Calculated properties

near-interface N dangling-bond defect (N bonded to two Si) with additional H in Si3N4/Si(001), located in Si, interface 1 at a distance of 0.7 Å by r2SCAN meta-GGA (remark: one site in one model; a lower structure may be missing; the same calculation in HSE06 missed its lab check) -> passivation reaction energy referenced to molecular H2 (EF at Si mid-gap, negative = exothermic) -1.20 eV
B on Si's site with added H near the interface of HfO2/SiO2 on Si0.75Ge0.25(001) strained to Si, 3.1 Å into the Si0.75Ge0.25 from interface 1, the upper (001) face of Si0.75Ge0.25 against SiO2 by HISS (remark: one site in one model; not checked against measurements) -> energy of reaction for passivation, with the atomic chemical potential fixed by H2 molecules and EF at the centre of the Si0.75Ge0.25 band gap (negative if energy is released) 0.39 eV
B on Si's site with added H near the interface of amorphous SiO2 on amorphous InGaZnO4 (model 2), 3.0 Å into the amorphous SiO2 from interface 1 by HISS (remark: one site in one model; includes a wider rearrangement of the stack; not checked against measurements) -> defect passivation energy, H2 molecule reference, mid-gap Fermi level of amorphous InGaZnO4 (negative = energy released) -2.84 eV
oxygen vacancy with 2 incorporated hydrogen atoms near the interface of amorphous Al2O3 on amorphous InGa3Zn2O8, in the amorphous InGa3Zn2O8, 2.6 Å away from interface 1 by HISS (remark: one site in one model; includes a wider rearrangement of the stack; a lower structure may be missing; the passivant doesn't stay bonded at the defect; an unsure charge correction; its depth differs with its charge; not checked against measurements) -> defect passivation energy, H2 molecule reference, mid-gap Fermi level of amorphous InGa3Zn2O8 (negative = energy released) -3.76 eV
an O vacancy with added H near the interface of amorphous Al2O3 on bixbyite In2O3(001), 1.2 Å into the amorphous Al2O3 from interface 1 by HISS (remark: one site in one model; a lower structure may be missing; the passivant doesn't stay bonded at the defect; includes a wider rearrangement of the stack; its depth differs with its charge; not checked against measurements) -> energy of the passivation reaction (products minus reactants), with the atomic chemical potential set by H2 molecules and EF at the centre of the gap of bixbyite In2O3 -2.26 eV
Si dangling bond (backed by three O) with added H near the interface of SiO2 on Si(001) (model 4), in the amorphous SiO2, 3.8 Å away from interface 1 by HSE06 hybrid DFT (remark: one site in one model; a lower structure may be missing; this method missed its lab check) -> passivation reaction energy referenced to molecular H2 (EF at Si mid-gap, negative = exothermic) -1.31 eV
indium-vacancy–hydrogen complex near the interface of an amorphous HfO2 film on amorphous In2O3, in the amorphous In2O3, 3.0 Å away from interface 1 by HSE06 hybrid DFT (remark: one site in one model; includes a wider rearrangement of the stack; not checked against measurements) -> defect passivation energy, H2 molecule reference, mid-gap Fermi level of amorphous In2O3 (negative = energy released) -2.51 eV
Ga vacancy decorated with 3 H near the a-Al2O3/a-InGaZnO4 heterointerface, in the amorphous InGaZnO4, 0.4 Å away from interface 1 by HSE06 hybrid DFT (remark: one site in one model; includes a wider rearrangement of the stack; not checked against measurements) -> defect passivation energy, H2 molecule reference, mid-gap Fermi level of amorphous InGaZnO4 (negative = energy released) -5.66 eV
substitutional Hf on an Zn site with added H near the amorphous Al2O3/amorphous InGaZn4O7 interface, in the amorphous InGaZn4O7, 2.3 Å away from interface 1 by HSE06 hybrid DFT (remark: one site in one model; not checked against measurements) -> defect passivation energy, H2 molecule reference, mid-gap Fermi level of amorphous InGaZn4O7 (negative = energy released) -1.16 eV
oxygen-vacancy–hydrogen complex near the interface of an amorphous HfO2 film on amorphous InGaZn4O7, in the amorphous InGaZn4O7, 0.1 Å away from interface 2 by HISS (remark: one site in one model; a lower structure may be missing; the passivant doesn't stay bonded at the defect; includes a wider rearrangement of the stack; its depth differs with its charge; not checked against measurements) -> defect passivation energy, H2 molecule reference, mid-gap Fermi level of amorphous InGaZn4O7 (negative = energy released) -2.22 eV
near-interface N dangling-bond defect (N bonded to two Si) with additional H in Si2N2O/Si(001), in the amorphous Si2N2O, 0.4 Å away from interface 1 by HISS (remark: one site in one model; a lower structure may be missing; not checked against measurements) -> passivation reaction energy referenced to molecular H2 (EF at Si mid-gap, negative = exothermic) -0.81 eV
Ga dangling bond (backed by three N) with added H near the interface of SiO2 on GaN(1-100), d_int = 0.6 Å (in GaN, from interface #1) by r2SCAN meta-GGA (remark: one site in one model; a lower structure may be missing; the passivant doesn't stay bonded at the defect; the defect moves or rebonds away from this site; not checked against measurements) -> energy of reaction for passivation, with the atomic chemical potential fixed by H2 molecules and EF at the centre of the GaN band gap (negative if energy is released) -0.04 eV
oxygen-vacancy–hydrogen complex near the interface of an amorphous Al2O3 film on amorphous In3GaZn2O8, in the amorphous In3GaZn2O8, 6.7 Å away from interface 2 by r2SCAN meta-GGA (remark: one site in one model; the defect moves or rebonds away from this site; a lower structure may be missing; the passivant doesn't stay bonded at the defect; includes a wider rearrangement of the stack; not checked against measurements) -> defect passivation energy, H2 molecule reference, mid-gap Fermi level of amorphous In3GaZn2O8 (negative = energy released) -1.04 eV
dangling bond on twofold Al-coordinated O with H added near the interface between amorphous Al2O3 and a MoS2 monolayer, in the amorphous Al2O3, 1.2 Å away from interface 1 by r2SCAN+rVV10 (remark: one site in one model; a lower structure may be missing; not checked against measurements) -> passivation reaction energy (negative if exothermic) exchanging atoms with H2 molecules (Fermi level at mid-gap of monolayer MoS2) -2.22 eV
N dangling bond (backed by three Ga) with added H near the interface of Al2O3 on GaN(0001), 1.3 Å deep in GaN, interface 2, N-face (000-1) GaN/Al2O3 by r2SCAN meta-GGA (remark: one site in one model; a lower structure may be missing; not checked against measurements) -> energy of reaction for passivation, with the atomic chemical potential fixed by H2 molecules and EF at the centre of the GaN band gap (negative if energy is released) -2.24 eV
C dangling bond with three Si neighbors and an added H atom near the polar 4H-SiC/SiO2 interface in model 3, 4H-SiC(000-1) C-face/SiO2, interface no. 2, 0.9 Å on the semiconductor side by HSE06 hybrid DFT (remark: one site in one model; a lower structure may be missing; this method missed its lab check) -> passivation reaction energy referenced to H2 molecules, with the Fermi level at midgap of 4H-SiC (negative = exothermic) -2.12 eV
W on Ga's site with added H near the interface of amorphous HfO2 on amorphous InGaZnO4, 2.8 Å into the amorphous InGaZnO4 from interface 1 by HISS (remark: one site in one model; includes a wider rearrangement of the stack; an unsure charge correction; not checked against measurements) -> defect passivation energy, H2 molecule reference, mid-gap Fermi level of amorphous InGaZnO4 (negative = energy released) -2.94 eV
oxygen-vacancy–hydrogen complex near the interface of an amorphous HfO2 film on amorphous InGa3Zn2O8, in the amorphous InGa3Zn2O8, 2.5 Å away from interface 1 by HISS (remark: one site in one model; includes a wider rearrangement of the stack; a lower structure may be missing; the passivant doesn't stay bonded at the defect; not checked against measurements) -> defect passivation energy, H2 molecule reference, mid-gap Fermi level of amorphous InGa3Zn2O8 (negative = energy released) -2.63 eV
an O vacancy with added H near the interface of amorphous HfO2 on amorphous In3GaZn2O8, 6.4 Å into the amorphous In3GaZn2O8 from interface 1 by HSE06 hybrid DFT (remark: one site in one model; a lower structure may be missing; the passivant doesn't stay bonded at the defect; a nearby site is lower; a lower state of another sort isn't counted; not checked against measurements) -> defect passivation energy, H2 molecule reference, mid-gap Fermi level of amorphous In3GaZn2O8 (negative = energy released) -1.39 eV
Ga dangling bond (backed by three As) with added H near the interface of Al2O3 on In0.5Ga0.5As(110), depth 0.8 Å in In0.5Ga0.5As, interface 2 = lower (110) In0.5Ga0.5As face meeting Al2O3 by HSE06 hybrid DFT (remark: one site in one model; a lower structure may be missing; not checked against measurements) -> energy of reaction for passivation, with the atomic chemical potential fixed by H2 molecules and EF at the centre of the In0.5Ga0.5As band gap (negative if energy is released) 0.20 eV
O vacancy with added H near the interface of amorphous Al2O3 on β-Ga2O3(-201), 1.1 Å into the β-Ga2O3 from interface 1 by r2SCAN meta-GGA (remark: one site in one model; not checked against measurements) -> passivation reaction energy (negative if exothermic) exchanging atoms with H2 molecules (Fermi level at mid-gap of β-Ga2O3) -0.89 eV
oxygen-vacancy–hydrogen complex near the interface of an amorphous Al2O3 film on amorphous SiO2, in the amorphous Al2O3, 0.6 Å away from interface 1 by r2SCAN meta-GGA (remark: one site in one model; includes a wider rearrangement of the stack; not checked against measurements) -> defect passivation energy, H2 molecule reference, mid-gap Fermi level of amorphous Al2O3 (negative = energy released) -1.91 eV
In dangling bond (backed by two As and one O) with added H near the interface of HfO2 on In-terminated InAs(001), 0.2 Å into the InAs from interface 1, its upper cation-terminated (001) face against HfO2 by r2SCAN meta-GGA (remark: one site in one model; a lower structure may be missing; not checked against measurements) -> energy of reaction for passivation, with the atomic chemical potential fixed by H2 molecules and EF at the centre of the InAs band gap (negative if energy is released) 0.43 eV
Se vacancy with added H near the interface of amorphous HfO2 on monolayer WSe2, at a depth of 1.6 Å in single-layer WSe2 from interface 1 by HSE06+D3(BJ) (remark: one site in one model; not checked against measurements) -> passivation reaction energy (negative if exothermic) exchanging atoms with H2 molecules (Fermi level at mid-gap of monolayer WSe2) -0.43 eV